Computed values

Formula & Space group & System & Functional & Result \\
\hline
IrCoAl2 intermetallic & P4/mmm, tetragonal & (110) face, t_film = 10.3 Å & r²SCAN & mean distance to the nearest neighbour 2.474 Å; distance between the film's outermost nuclei 8.665 Å; shortest distance between two atoms 2.395 Å \\
HfNb2Sn intermetallic & P21/m, monoclinic & (010) face, t_film = 5.4 Å & r²SCAN & mean distance to the nearest neighbour 2.794 Å; distance between the film's outermost nuclei 4.415 Å; shortest distance between two atoms 2.697 Å \\
Fe2Co3Pd3 intermetallic & P3m1, trigonal & (11-20) face, t_film = 6.6 Å & GGA-PBEsol & mean distance to the nearest neighbour 2.414 Å; distance between the film's outermost nuclei 5.539 Å; shortest distance between two atoms 2.311 Å \\
ZnO & R3m & (11-20) surface, 8.1 Å film & HSE & mean distance to the nearest neighbour 1.921 Å; distance between the film's outermost nuclei 6.468 Å; shortest distance between two atoms 1.854 Å \\
Sc3Ru3Ge2Si & P-62m & (10-10) surface, 6.0 Å film & r²SCAN & mean distance to the nearest neighbour 2.536 Å; distance between the film's outermost nuclei 4.542 Å; shortest distance between two atoms 2.374 Å \\
Po2Bi2S & R-3m, rhombohedral & nanosheet, thickness of 2 layers & HSE06+D3 & mean distance to the nearest neighbour 3.040 Å; height between the outermost atoms 17.25 Å; mean spacing of the layers 10.16 Å \\
Ca4ZrPd5 intermetallic & - & thin film exposing the (110) face, ~10 Å thick ({110} of the parent cubic lattice), outermost Ca replaced by La & GGA-PBEsol & mean distance to the nearest neighbour 2.842 Å; height between the outermost atoms 7.862 Å; distance from a replaced site to the nearest atom of the rest of the film 2.882 Å \\
europium(II) chloride (EuCl2) & Pnma, orthorhombic & (010) face, t_film = 6.6 Å & GGA-PBEsol & mean distance to the nearest neighbour 2.793 Å; distance between the film's outermost nuclei 6.600 Å; shortest distance between two atoms 2.712 Å \\
Ag2GeSbS4 & Pmn21 & (010) surface, 12.0 Å film & r²SCAN & mean distance to the nearest neighbour 2.414 Å; distance between the film's outermost nuclei 9.854 Å; shortest distance between two atoms 2.295 Å \\
zirconium ruthenium oxide (Zr3RuO) & - & thin film exposing the (110) face, ~9 Å thick, indexed on the ordered crystal's axes, outermost Zr replaced by Sn & GGA-PBEsol & mean distance to the nearest neighbour 2.348 Å; height between the outermost atoms 8.630 Å; distance from a replaced site to the nearest atom of the rest of the film 2.737 Å \\
LaAgOSe & P4/nmm, tetragonal & (100) face, t_film = 8.2 Å & HSE & mean distance to the nearest neighbour 2.449 Å; distance between the film's outermost nuclei 6.253 Å; shortest distance between two atoms 2.209 Å \\
Pd6Ge2S & P-62m & (10-10) surface, 17.9 Å film & r²SCAN & mean distance to the nearest neighbour 2.498 Å; distance between the film's outermost nuclei 16.03 Å; shortest distance between two atoms 2.400 Å \\